- V_O–2Cl complex near the interface of a-SiO2 on a-InGaZnO4, 1.3 Å into the amorphous InGaZnO4 from interface 1: r2SCAN meta-GGA (remark: one site in one model; a lower structure may be missing; includes a wider rearrangement of the stack; not checked against measurements) total detachment energy of 2 Cl to free atoms at unchanged charge state +2 2.45 eV, binding energy against dissociation into 2 free Cl atoms (positive = bound), at E_F = E_V of amorphous InGaZnO4 2.45 eV